With PBEsol on rescaled r2SCAN geometries, we obtain for an extra F atom in amorphous Ru37Ta37N26 (mean over cells, without zero-point energy) (remark: not checked against measurements; a most stable site has a host atom moved to another place, and a lower one may have been missed; for H in metallic glasses such barriers are mostly above the measured ones; a learned potential made the glass) an activation energy of diffusion of 2.80 eV.
Calculations on an excess argon atom in a-Ta36Si14N50 (mean over cells, without zero-point energy) with PBEsol on rescaled r2SCAN geometries (remark: not checked against measurements; one hop may have a higher saddle; the glass itself settled at a site, which makes this unsure; the chain of hops may not join up in DFT; leaves out a cell with no converged saddle; for H in metallic glasses such barriers are mostly above the measured ones; a learned potential made the glass) yield an activation energy of diffusion of 4.46 eV.
Calculations on an extra Cl atom in amorphous Ta50N32O18 (in one cell, at the highest saddle of the easiest endless path, with nearby atoms Ta 2.32, Ta 2.43, N 2.53, N 2.54, Ta 2.68, Ta 2.78 Å away, without zero-point energy) with PBEsol on rescaled r2SCAN geometries (remark: not checked against measurements; a most stable site has a host atom moved to another place, and a lower one may have been missed; for H in metallic glasses such barriers are mostly above the measured ones; a learned potential made the glass) yield an activation energy of diffusion of 4.25 eV.
Calculations on an excess carbon atom in a-WN (in one cell, at the highest saddle of the easiest endless path, with nearby atoms W 1.92, N 1.94, W 1.98, W 2.14 Å away, without zero-point energy) with RPBE on rescaled r2SCAN geometries (remark: not checked against measurements; a cell of the glass isn't fully settled; the settled glass's own saddles weren't calculated, which makes the barrier unsure; a most stable site has a host atom moved to another place, and a lower one may have been missed; for H in metallic glasses such barriers are mostly above the measured ones; a learned potential made the glass) yield an activation energy of diffusion of 3.05 eV.
Calculations on an excess helium atom in a-Ti35Al15N50 (in one cell, at the highest saddle of the easiest endless path, with nearby atoms N 1.95, N 2.04, Ti 2.18, Ti 2.27, Ti 2.60 Å away, without zero-point energy) with r2SCAN (remark: not checked against measurements; the glass itself settled at a site, which makes this unsure; for H in metallic glasses such barriers are mostly above the measured ones; a learned potential made the glass) yield an activation energy of diffusion of 2.00 eV.
With RPBE on rescaled r2SCAN geometries, we obtain for an extra S atom in amorphous MoN (in one cell, at the highest saddle of the easiest endless path, with nearby atoms N 1.91, Mo 2.31, Mo 2.33, Mo 2.33, Mo 2.61, Mo 2.90 Å away, without zero-point energy) (remark: not checked against measurements; a most stable site has a host atom moved to another place, and a lower one may have been missed; for H in metallic glasses such barriers are mostly above the measured ones; a learned potential made the glass) an activation energy of diffusion of 3.19 eV.
Calculations on an excess argon atom in a-Ta4N5 (in one cell, at the highest saddle of the easiest endless path, with nearby atoms Ta 2.41, N 2.42, N 2.46, N 2.46, Ta 2.47, N 2.49, N 2.60, N 2.65, Ta 2.79, Ta 2.85, Ta 2.88, Ta 3.06 Å away, without zero-point energy) with PBEsol on rescaled r2SCAN geometries (remark: not checked against measurements; a cell of the glass isn't fully settled; the settled glass's own saddles weren't calculated, which makes the barrier unsure; a most stable site has a host atom moved to another place, and a lower one may have been missed; for H in metallic glasses such barriers are mostly above the measured ones; a learned potential made the glass) yield an activation energy of diffusion of 5.88 eV.
With r2SCAN, we obtain for an extra C atom in amorphous TiN (mean over cells, without zero-point energy) (remark: not checked against measurements; a site's energy may be too low, if the glass itself settled; a most stable site has a host atom moved to another place, and a lower one may have been missed; leaves out a cell with no converged saddle; for H in metallic glasses such barriers are mostly above the measured ones; a learned potential made the glass) an activation energy of diffusion of 3.93 eV.